{"formula": "3C-SiC", "sg": "F-43m, No. 216", "case": "vacant silicon site next to a selenium-on-silicon substitution, lowest-energy structure on the migration pathway", "xc": "GGA-PBEsol", "remark": "not checked against measurements", "relaxation volume (charge state +1, electron reservoir at the VBM) [Å³]": -5.9, "charge-state +1 relaxation volume, Fermi level pinned to the conduction band edge [Å³]": -6.6}
{"formula": "cubic ZnTe", "case": "zinc–tellurium divacancy, global-minimum configuration found for each charge state", "xc": "r²SCAN", "remark": "not checked against measurements", "relaxation volume ΔV_rel of the 0 charge state [Å³]": 3.0, "strain derivative of the formation energy in charge state 0 under tensile biaxial strain in the (001) plane [meV/%]": -8, "minimum ∂E_form/∂ε over orientations, uniaxial tension along [110] with lateral relaxation, charge state 0 [meV/%]": -12, "strain derivative of the defect formation energy for uniaxial stress along [110] (tensile strain positive), charge state 0, maximum over defect orientations [meV/%]": 4}
{"formula": "orthorhombic hafnium silicide HfSi2", "sg": "Cmcm, No. 63", "case": "vacant hafnium site next to an oxygen interstitial", "xc": "r²SCAN", "remark": "another form may be the real one; another form has nearly the same energy", "ΔV_rel, 216-site supercell [Å³]": 0.4, "shortest defect–Si distance [Å]": 1.68, "d(O–vac) [Å]": 1.69, "Bader charge on the O point-defect atom [e]": -1.69}
{"formula": "B4 ZnO", "case": "gold-on-zinc substitution, global-minimum configuration found for each charge state", "xc": "DD-r²SCAN", "remark": "not checked against measurements", "relaxation volume ΔV_rel of the 0 charge state [Å³]": 7.0, "strain derivative of the formation energy in charge state 0 under tensile biaxial strain in the (001) plane [meV/%]": -131, "minimum ∂E_form/∂ε over orientations, uniaxial tension along [100] with lateral relaxation, charge state 0 [meV/%]": -72, "strain derivative of the defect formation energy for uniaxial stress along [100] (tensile strain positive), charge state 0, maximum over defect orientations [meV/%]": -18}
{"formula": "alpha-Al2O3", "sg": "R-3c", "case": "C on Al's site next to Cl on O's site, in its lowest form at each charge", "xc": "HSE", "remark": "not checked against measurements", "relaxation volume ΔV_rel of the 0 charge state [Å³]": 11.9, "strain derivative of the formation energy in charge state 0 under tensile biaxial strain in the (001) plane [meV/%]": -316, "minimum ∂E_form/∂ε over orientations, uniaxial tension along [100] with lateral relaxation, charge state 0 [meV/%]": -155, "strain derivative of the defect formation energy for uniaxial stress along [100] (tensile strain positive), charge state 0, maximum over defect orientations [meV/%]": -69}
{"formula": "HfSiO4", "sg": "I41/amd", "case": "Sc on Hf's site, in its lowest form at each charge", "xc": "DD-r²SCAN", "remark": "not checked against measurements", "relaxation volume (charge state -1, electron reservoir at the VBM) [Å³]": 1.3, "charge-state -1 relaxation volume, Fermi level pinned to the conduction band edge [Å³]": -2.6, "dE_f/dε_∥ ((001) biaxial strain, tension positive, charge state -1, EF = E_VBM) [meV/%]": -13, "strain sensitivity of the charged-state formation energy at the VBM, q = -1, uniaxial tensile stress along [100], signed per unit tensile strain [meV/%]": -6}
{"formula": "cubic Y2O3", "sg": "Ia-3", "case": "Al on Y's site next to Hf on Y's site, in its lowest form at each charge", "xc": "r²SCAN", "remark": "not checked against measurements", "relaxation volume (charge state +1, electron reservoir at the VBM) [Å³]": -16.6, "charge-state +1 relaxation volume, Fermi level pinned to the conduction band edge [Å³]": -12.3, "biaxial strain coefficient of the defect formation energy ((001) plane, tensile positive), lowest value over all orientations, charge state +1, Fermi energy at the valence-band edge [meV/%]": 132, "(dE_f/dε_∥)_max over orientations, (001) biaxial strain, tension positive, q = +1, EF = E_VBM [meV/%]": 174, "strain derivative of the defect formation energy for uniaxial stress along [110] (tensile strain positive), charge state +1, EF at the VBM, minimum over defect orientations [meV/%]": -17, "maximum strain derivative of the defect formation energy over orientations, uniaxial tension along [110], charge state +1, Fermi level at the VBM [meV/%]": 123}
{"formula": "zinc-blende InP", "case": "vacant indium site next to a tin-on-indium substitution, global-minimum configuration found for each charge state", "xc": "r²SCAN", "relaxation volume (charge state -1, electron reservoir at the VBM) [Å³]": -17.7, "charge-state -1 relaxation volume, Fermi level pinned to the conduction band edge [Å³]": -31.4, "biaxial strain coefficient of the defect formation energy ((001) plane, tensile positive), lowest value over all orientations, charge state -1, Fermi energy at the valence-band edge [meV/%]": 48, "(dE_f/dε_∥)_max over orientations, (001) biaxial strain, tension positive, q = -1, EF = E_VBM [meV/%]": 79, "strain derivative of the defect formation energy for uniaxial stress along [110] (tensile strain positive), charge state -1, EF at the VBM, minimum over defect orientations [meV/%]": 19, "maximum strain derivative of the defect formation energy over orientations, uniaxial tension along [110], charge state -1, Fermi level at the VBM [meV/%]": 55}
{"formula": "C", "sg": "Fd-3m", "case": "Sb on C's site next to a vacancy of C, in the lowest form on its migration path", "xc": "GGA-PBEsol", "remark": "depends on the cell's size; the same calculation in r2SCAN missed its lab check", "relaxation volume (charge state -1, electron reservoir at the VBM) [Å³]": 10.6, "charge-state -1 relaxation volume, Fermi level pinned to the conduction band edge [Å³]": 9.8}
{"formula": "rhombohedral LaAlO3", "sg": "R-3c", "case": "Ca on La's site next to Ca on La's site, in its lowest form at each charge", "xc": "DD-r²SCAN", "remark": "rough, as the host's stress is far from linear; not checked against measurements", "relaxation volume (charge state +1, electron reservoir at the VBM) [Å³]": -2.8, "charge-state +1 relaxation volume, Fermi level pinned to the conduction band edge [Å³]": -4.1}
{"formula": "alpha-GaN", "case": "vacant gallium site next to a tin-on-gallium substitution, global-minimum configuration found for each charge state", "xc": "r²SCAN", "remark": "not checked against measurements", "relaxation volume (charge state -2, electron reservoir at the VBM) [Å³]": 8.4, "charge-state -2 relaxation volume, Fermi level pinned to the conduction band edge [Å³]": -3.0, "dE_f/dε_∥ ((001) biaxial strain, tension positive, charge state -2, EF = E_VBM) [meV/%]": -160, "strain derivative of the defect formation energy for uniaxial stress along [100] (tensile strain positive), charge state -2, EF at the VBM, minimum over defect orientations [meV/%]": -55, "maximum strain derivative of the defect formation energy over orientations, uniaxial tension along [100], charge state -2, Fermi level at the VBM [meV/%]": -52}
{"formula": "w-AlN", "case": "lithium-on-aluminum substitution next to a germanium-on-aluminum substitution, global-minimum configuration found for each charge state", "xc": "HSE", "remark": "not checked against measurements", "relaxation volume ΔV_rel of the 0 charge state [Å³]": 3.6, "strain derivative of the formation energy in charge state 0 under tensile biaxial strain in the (001) plane [meV/%]": -108, "minimum ∂E_form/∂ε over orientations, uniaxial tension along [100] with lateral relaxation, charge state 0 [meV/%]": -40, "strain derivative of the defect formation energy for uniaxial stress along [100] (tensile strain positive), charge state 0, maximum over defect orientations [meV/%]": -38}
{"formula": "monoclinic HfO2", "sg": "P21/c", "case": "Si on Hf's site next to Sr on Hf's site, in its lowest form at each charge", "xc": "r²SCAN", "remark": "not checked against measurements", "relaxation volume (charge state -2, electron reservoir at the VBM) [Å³]": 15.5, "charge-state -2 relaxation volume, Fermi level pinned to the conduction band edge [Å³]": 13.7, "dE_f/dε_∥ ((001) biaxial strain, tension positive, charge state -2, EF = E_VBM) [meV/%]": -213, "strain sensitivity of the charged-state formation energy at the VBM, q = -2, uniaxial tensile stress along [100], signed per unit tensile strain [meV/%]": -222}
{"formula": "ordered Hf0.5Zr0.5O2", "sg": "Pc, No. 7", "case": "vacant oxygen site next to a tantalum-on-hafnium substitution, ordered alloy, ground-state structure in each charge state", "xc": "HSE", "remark": "not checked against measurements", "relaxation volume ΔV_rel of the 0 charge state [Å³]": -3.9}
{"formula": "A-type La2O3", "case": "palladium interstitial, lowest-energy structure on the migration pathway", "xc": "r²SCAN", "remark": "a rival form or path lies close; not checked against measurements", "relaxation volume ΔV_rel of the 0 charge state [Å³]": 25.8}
{"formula": "TiN", "sg": "Fm-3m", "case": "P trapped at a vacancy of Ti, P next to 3 N", "xc": "r²SCAN", "remark": "rough, from a coarse k-mesh", "defect relaxation volume [Å³]": 1.8}
{"formula": "diamond cubic Si", "sg": "Fd-3m", "case": "Bi on Si's site next to interstitial N, in its lowest form at each charge", "xc": "DD-r²SCAN", "relaxation volume (charge state +2, electron reservoir at the VBM) [Å³]": 22.5, "charge-state +2 relaxation volume, Fermi level pinned to the conduction band edge [Å³]": 17.1, "biaxial strain coefficient of the defect formation energy ((001) plane, tensile positive), lowest value over all orientations, charge state +2, Fermi energy at the valence-band edge [meV/%]": -258, "(dE_f/dε_∥)_max over orientations, (001) biaxial strain, tension positive, q = +2, EF = E_VBM [meV/%]": -12, "strain derivative of the defect formation energy for uniaxial stress along [110] (tensile strain positive), charge state +2, EF at the VBM, minimum over defect orientations [meV/%]": -144, "maximum strain derivative of the defect formation energy over orientations, uniaxial tension along [110], charge state +2, Fermi level at the VBM [meV/%]": 64}
{"formula": "α-quartz SiO2", "sg": "P3221", "case": "S on O's site next to Sn on Si's site, in its lowest form at each charge", "xc": "r²SCAN", "remark": "not checked against measurements", "relaxation volume (charge state -1, electron reservoir at the VBM) [Å³]": 49.5, "charge-state -1 relaxation volume, Fermi level pinned to the conduction band edge [Å³]": 34.6}
{"formula": "3C-Ag", "case": "platinum-vacancy complex, lowest-energy structure on the migration pathway", "xc": "RPBE", "remark": "a rival form or path lies close; the same calculation in PBEsol missed its lab check", "defect relaxation volume [Å³]": -8.7}
{"formula": "β-Ga2O3", "sg": "C2/m", "case": "Hf on Ga's site next to Li on Ga's site, in its lowest form at each charge", "xc": "DD-r²SCAN", "remark": "not checked against measurements", "relaxation volume (charge state -1, electron reservoir at the VBM) [Å³]": 10.4, "charge-state -1 relaxation volume, Fermi level pinned to the conduction band edge [Å³]": 3.2, "dE_f/dε_∥ ((001) biaxial strain, tension positive, charge state -1, EF = E_VBM) [meV/%]": -163, "strain sensitivity of the charged-state formation energy at the VBM, q = -1, uniaxial tensile stress along [100], signed per unit tensile strain [meV/%]": -42}
{"formula": "ZrSiO4", "sg": "I41/amd", "case": "interstitial H, in the lowest form on its migration path", "xc": "HSE", "remark": "not checked against measurements", "relaxation volume (charge state -1, electron reservoir at the VBM) [Å³]": 2.8, "charge-state -1 relaxation volume, Fermi level pinned to the conduction band edge [Å³]": -1.6}
{"formula": "cubic BN", "sg": "F-43m, No. 216", "case": "sulfur-on-nitrogen substitution next to an oxygen-on-nitrogen substitution, global-minimum configuration found for each charge state", "xc": "HSE", "remark": "not checked against measurements", "relaxation volume ΔV_rel of the 0 charge state [Å³]": 12.9, "biaxial strain coefficient of the defect formation energy ((001) plane, tensile positive), lowest value over all orientations, charge state 0 [meV/%]": -607, "max. slope of formation energy vs. (001) biaxial tensile strain across orientational variants of the defect, charge 0 [meV/%]": -302, "minimum ∂E_form/∂ε over orientations, uniaxial tension along [110] with lateral relaxation, charge state 0 [meV/%]": -451, "strain derivative of the defect formation energy for uniaxial stress along [110] (tensile strain positive), charge state 0, maximum over defect orientations [meV/%]": -139}
{"formula": "cubic nickel silicide NiSi2", "sg": "Fm-3m, No. 225", "case": "Al on Si's site near Si on Ni's site", "xc": "r²SCAN", "remark": "the real crystal may never be dilute in its defects", "ΔV_rel, 192-site supercell [Å³]": 11.1, "shortest defect–Ni distance [Å]": 2.39, "Bader charge on the Al point-defect atom [e]": 2.15}
{"formula": "rock-salt MgO", "case": "vacant magnesium site next to a scandium-on-magnesium substitution, lowest-energy structure on the migration pathway", "xc": "r²SCAN", "remark": "not checked against measurements", "relaxation volume (charge state -1, electron reservoir at the VBM) [Å³]": 5.3, "charge-state -1 relaxation volume, Fermi level pinned to the conduction band edge [Å³]": -4.5}